Crystal  Symmetry  Case  Theory  Remark  Ionisation energy [eV]
Sc2GeTe  R3m  (11-20) slab, film 5.9 angstroms in thickness  r2SCAN  -  3.9
AlNi2Hf2Sb  I-42d  (100) slab, film 10.5 angstroms in thickness  r2SCAN+rVV10  -  4.2
CoPSe  Pca2_1  (100) slab, film 11.0 angstroms in thickness  TM  -  5.1
Cd3Mg2S5  R-3m  (11-20) slab, film 3.8 angstroms in thickness  r2SCAN+D4  -  5.7
KYbS2  -  (11-20) film, about 8 Å thick, with Rb for the outermost K  r2SCAN  4f levels left out  4.6
CaMgP2Se6  R3  sheet, 4 layers  HSE06+D3  -  6.9
BiSbSe2Te  R3m  two-dimensional structure, 2-layer  LDA  -  5.6
AcNaPo2  R-3m  (11-20) slab, film 7.2 angstroms in thickness  HSE06  -  4.3
double perovskite NbAlCa2O6  -  (010) slab, film 10.8 angstroms in thickness  HISS  -  7.5
PoHgSe2  C2/m  sheet, 3 layers  MGGAC  -  5.4
Zn2CdSe2Te  P3m1  (11-20) slab, film 8.4 angstroms in thickness  SCAN+rVV10  -  5.8
ZrHfSe3Te  C2/m  two-dimensional structure, 3-layer  r2SCAN+D3(BJ)  doubtful: the cells may differ in a second way, such as a distortion that only some of them made, so their differences needn't come from the stated change  5.4
CdCaBaSb2  Cmc2_1  (100) slab, film 4.7 angstroms in thickness  HSE06  -  4.2
IrLiRb2H6  P-3m1  (11-20) slab, film 8.9 angstroms in thickness  HSE06  -  5.0
NbVO5  P4/nmm  (100) surface, 10.2 Å film  PBEsol  -  7.3
CsScCdCl6  P312  (11-20) surface, 13.3 Å film  r2SCAN  -  7.6
PbBrI  Pnma  (110) slab, film 10.0 angstroms in thickness  HSEsol  -  6.7
SnGe4Se4Te  R3m  (11-20) slab, film 8.0 angstroms in thickness  HISS  -  5.4
ZnPbSeTe  P3m1  two-dimensional structure, 1 monolayer  HSEsol  doubtful  6.2
NaP  P212121  (001) surface, 5.0 Å film  TASK  -  2.3
NbK3Se2Te2  Fmm2  (110) slab, film 12.1 angstroms in thickness  HISS  -  5.9
YAgSe2  P-421m  (100) surface, 6.6 Å film  PBEsol  -  5.9
InAlCl6  -  S substituting for Cl in a sheet, 1 in 24  PBEsol  -  7.5
In2ScYN4  I-4m2  (100) slab, film 11.8 angstroms in thickness  WC  -  3.9